Computed values

Formula & System & Theory & Remark & Core-level F 1s binding energy (from the vacuum level of the adsorbate-free surface, calibrated to one measured line) [eV] \\
\hline
hydroxylated monoclinic HfO2(001), with 7.6 bridging OH per nm² & F atom (in C4HF6; bonded to C, and to Hf of the surface) of reacted hexafluorobutadiene (turned into C4HF6 (with H from the slab, on Hf and O)), coverage 0.95 per nm² & r2SCAN ΔSCF on r2SCAN+rVV10 geometries & its lab check passed, but had no case like this; other products may be lower & 692.05 \\